Simulation summary

Within harmonic transition-state theory on rev-vdW-DF2, SiClOH* → SiOH* + Cl* on the Si-terminated tetragonal WSi2(112) surface (remark: this method missed its lab check on barriers; a lower minimum than the products' lies just after the saddle) is found to have a log10(k_rev/s⁻¹) at 300 °C, per site at unit coverages of 7.9. SiFI2* → SiI2* + F* on the Si-terminated NbSi2(10-12) surface was studied in harmonic transition-state theory on r2SCAN+rVV10//rev-vdW-DF2 (remark: the same calculation in rev-vdW-DF2 missed its lab check on barriers; the surface itself rearranges), where its log10(k_rev/s⁻¹) at 300 °C, per site at unit coverages equals 5.7.